Calculated properties

With PET-MAD-S 1.6 (machine-learned potential), we obtain for LaLuAl₂O₆ (lanthanum lutetium aluminum oxide) (R32) (-1.2% (0001) biaxial strain) an energy relative to the unstrained structure of 4.521 meV atom⁻¹ and an average in-plane stress (tensile positive) of -5.894 GPa.
With PBE+D3(BJ), we obtain for HfSSe (P2₁/m) a lowest ω_opt(Γ) (< 0 if imaginary) of 58.66 cm-1.